| Compound | System | Theory | Remark | Result |
|---|---|---|---|---|
| XeF₂ on an otherwise clean Mo(110) surface | coverage 0.89 per nm², reacted: split into Xe (on Mo) and 2 × F (on Mo), 2 Xe-F bonds opened | r2SCAN+rVV10 | - | Bader net charge of the original adsorbate -1.49 e; Φ(with adsorbate) − Φ(without adsorbate) -0.42 eV |
| wet-etch step in which aqueous H₃O⁺ cleaves the Si-Si bond of the Si cluster model Si(SiH₃)₂(OH)-SiH₃ by acid hydrolysis | 3 further explicit waters, etchant at 1 mol/L, direct path with no adduct | DLPNO-CCSD(T)/CBS//B3LYP-D4 plus ωB97M-V/SMD solvation | this method missed its lab check; probably too high, as the hydronium must stay beside the bond | activation free energy at 25 °C (largest rise from the reactants or any earlier minimum) 176.0 kJ/mol; log₁₀(k_TST/s⁻¹) per bond (25 °C, [etchant] = 1 M) -18.0 |